According to harmonic transition-state theory on optB88-vdW//rev-vdW-DF2, the loss of one H atom from adsorbed Si2H6 to the Ru(0001) surface, leaving SiH3SiH2* and H*, at an oxygen precoverage of 11.8 atoms per nm² (1.02 nm² cell) (remark: the same calculation in rev-vdW-DF2 missed its lab check on clean surfaces' barriers; any barrier to entering the layer is left out) has a log10 of the reactive sticking probability at 300 °C, assuming no blocking by the layer of -0.1.
At the harmonic transition-state theory on optB88-vdW//rev-vdW-DF2 level, the reaction Rh(C2H4)2(acac)* → Rh(CH3C(O)CHC(CH2)O)(C2H4)2* + H* on Rh(111) precovered with 23.5 B per nm² (1.57 nm² cell, acac: acetylacetonate) (remark: the same calculation in rev-vdW-DF2 missed its lab check on clean surfaces' barriers; the layer has a lower arrangement that the search missed; the search may have missed a lower arrangement of the layer) shows a log₁₀ of the surface reaction probability per collision from the gas phase at 300 °C of -0.2.
According to harmonic transition-state theory on optB88-vdW//rev-vdW-DF2, the reaction Mo(C6H6)2* → Mo(cyclo[CCHCHCHCHCH])(C6H6)* + H* on Mo(110) precovered with 1.1 C6H6 per nm² (1.75 nm² cell) (remark: the same calculation in rev-vdW-DF2 missed its lab check on clean surfaces' barriers; any barrier to entering the layer is left out; may be too fast, as any rise to the separated fragments isn't counted) has a log10 of the reactive sticking probability at 300 °C, assuming no blocking by the layer of 0.0.
According to harmonic transition-state theory on rev-vdW-DF2, the dissociation of adsorbed AlFI2 into adsorbed AlFI and I on the Al/Co-terminated CoAl(110) surface (remark: this method missed its lab check on barriers) has a log₁₀ of the surface reaction probability per collision from the gas phase at 300 °C of 0.0.
According to harmonic transition-state theory on r²SCAN+rVV10//rev-vdW-DF2, the reaction Al(CH3)3* → Al(CH3)2* + CH3* on Al/Ni-terminated NiAl(110) precovered with 3.7 (Cp) per nm² (1.64 nm² cell) (remark: the same calculation in rev-vdW-DF2 missed its lab check on clean surfaces' barriers; the barrier may be too high, as the path starts above the reactants' lowest state; the saddle has no imaginary mode on a rigid slab; the saddle is mainly another motion than the bond's breaking; may be too fast, as any rise to the separated fragments isn't counted) has a log10 of the reactive sticking probability at 300 °C, assuming no blocking by the layer of -12.7.
At the harmonic transition-state theory on r²SCAN+rVV10//rev-vdW-DF2 level, the reaction Al(C2H5)3* → Al(C2H5)2* + C2H5* on Al-terminated θ-CuAl2(001) precovered with 1.1 dmap per nm² (1.83 nm² cell, dmap: 1-dimethylamino-2-propoxide) (remark: the same calculation in rev-vdW-DF2 missed its lab check on clean surfaces' barriers; the saddle has no imaginary mode on a rigid slab; the saddle is mainly another motion than the bond's breaking; may be too fast, as any rise to the separated fragments isn't counted) shows a log10 of the reactive sticking probability at 300 °C, assuming no blocking by the layer of 0.0.
According to harmonic transition-state theory on RPBE//rev-vdW-DF2, I loss from SiHI3* to give SiHI2* and I* on Si-terminated C49-TiSi2(021) (a axis shortest, b axis longest) (remark: the saddle is mainly another motion than the bond's breaking) has a log₁₀ of the surface reaction probability per collision from the gas phase at 300 °C of -10.7.
At the harmonic transition-state theory on RPBE//rev-vdW-DF2 level, the reaction Ir(EtCp)(cod)* → Ir(cod)* + (EtCp)* on Ir(111) precovered with 5.0 O per nm² (1.61 nm² cell, cod: 1,5-cyclooctadiene) (remark: any barrier to entering the layer is left out; the saddle is mainly another motion than the bond's breaking; may be too fast, as any rise to the separated fragments isn't counted) shows a log10 of the reactive sticking probability at 300 °C, assuming no blocking by the layer of -20.7.